Calculated properties

hydroxylated monoclinic HfO2(-111), with 2.3 terminal OH and 2.3 bridging OH per nm², C atom (in C10H14IrO4; bonded to H and 2 C; one of 2 alike) of the adsorbed product of the step O-H* + Ir(acac)3 → O-Ir(acac)2* + Hacac, coverage 0.76 per nm² / PBEsol ΔSCF on r²SCAN+rVV10 geometries (remark: not checked against measurements; the product may have lower forms) / core-level C 1s binding-energy shift (relative to C bonded to H and 2 C in gaseous Ir(acac)3): 0.05 eV
Ru(0001) slab with H adatoms in threefold fcc sites at full monolayer coverage, C atom (in C12H33HfN4, which has no bond to the surface; bonded to 3 H and C; one of 4 alike) of reacted Hf(NEtMe)4 (turned into C12H33HfN4 (with H from the slab, with no bond to the surface)), adsorbate coverage of 0.63 per nm² / r²SCAN ΔSCF on r²SCAN+rVV10 geometries (remark: not checked against measurements; other products may be lower; the hole is probably overscreened in this small cell) / core-level C 1s binding-energy shift (relative to C bonded to 3 H and C in gaseous Hf(NEtMe)4, after adding the adsorbate-free surface's work function): 0.36 eV / final-state (screening) part of the C 1s shift (relative to C bonded to 3 H and C in gaseous Hf(NEtMe)4, after adding the adsorbate-free surface's work function): -1.48 eV